r²SCAN predicts that Sn substituting for Pb (8-fold site) in Th5Pb4 in P63/mcm (1 in 16) has a substitution energy of -0.4 eV.

HSE06 gives an Ag dopant on a Ni site (14-fold site) in Al4Ni5Sc in No. 123 (substitution level 1/20) a substitution energy of 1.7 eV.

SevenNet-0 (machine-learned potential) gives a F dopant on a S site in ullmannite-type IrSbS (substitution level 1/8) a substitution energy of -0.3 eV.

HSE06 predicts that Ge substituting for As (next to 2 Bi and 4 Sb) in BiSbAs2 in Pm (1 in 16) (remark: doubtful: it includes the strain energy of another functional's geometry) has a substitution energy of 0.4 eV.

GGA-PBEsol gives a Zr dopant on an Y site in AlGa4Au3Y2 in No. 21 (substitution level 1/6) a substitution energy of 1.2 eV.

LDA gives a Pt dopant on a Rh site (site 1 of 2) in Al16Rh7Ti6 in No. 225 (substitution level 1/7) a substitution energy of -0.5 eV.

r²SCAN predicts that In substituting for Ge in BeAg2GeS4 in I-4 (1 in 4) has a substitution energy of 0.2 eV.

r²SCAN predicts that a Cl dopant on a Se site (site 2 of 5) in Zn3Cd3Se5Te in No. 156 (substitution level 1/15) has a substitution energy of 1.0 eV.

PET-OMat-S (machine-learned potential) predicts that a Ti dopant on a Zr site in HgZr in No. 123 (substitution level 1/16) has a substitution energy of 0.4 eV.

HSE06 gives Ti substituting for Ca in CaNiAsN in P4/nmm (1 in 8) a substitution energy of 0.2 eV.

r²SCAN+SOC predicts that an Y dopant on a La site in ZnAuLa2Si2 in No. 187 (substitution level 1/8) has a substitution energy of 0.1 eV.

HSE06 predicts that a Pb dopant on a Ti site in Ti4HfN4 in No. 87 (substitution level 1/16) has a substitution energy of 8.2 eV.